Calculated properties

HSE03 predicts that PdNiY2Si (No. 8) has a density of states within about 0.4 eV of the Fermi level of 0.525 states/eV per atom.
r2SCAN meta-GGA predicts that WTa3(0001) (No. 166) (3.8 Å thick film) has a mean distance to the nearest neighbour of 2.535 Å, a distance between the film's outermost nuclei of 2.394 Å and a shortest distance between two atoms of 2.256 Å.